Simulation summary

1. AgMn2Sc3 (P4/mmm): PBEsol magnetic moment 0.52 μB/atom
2. Ga3In2N5 (R3m), +0.5% uniaxial strain along [11-20]: r2SCAN strain energy E_s 0.191 meV atom⁻¹, uniaxial stress σ (positive in tension) 1.041 GPa
3. magnesium pyroarsenate (C2/m), on the lattice of Mg2Ta2O7: r2SCAN median optical transition energy 10.09 eV
4. CN4Si2 (Aea2), -1% uniaxial strain along [010]: HSE06 calculated lowest direct band-gap energy E_dir 5.881 eV, harmonic mean of the directional hole effective masses 1.767 m0, strain energy E_s 1.518 meV atom⁻¹, uniaxial stress σ (positive in tension) -3.586 GPa
5. MnNi6 (C2/m): r2SCAN electronic DOS in a window of about ±0.2 eV centered on the Fermi energy 0.952 states/eV per atom, spin polarisation near the Fermi level -68.83 %, largest atomic spin magnetic moment 3.492 μ_B
6. HfLiNi4 (F-43m): HSE06 min. optical phonon freq. at Γ (imag. as negative) 119.0 1/cm
7. cadmium hafnate (R-3): r2SCAN calculated lowest direct band-gap energy E_dir 3.720 eV
8. Br4OTe (I4/m): r2SCAN (remark: doubtful: it includes the strain energy of another functional's geometry) formation energy -0.40 eV per atom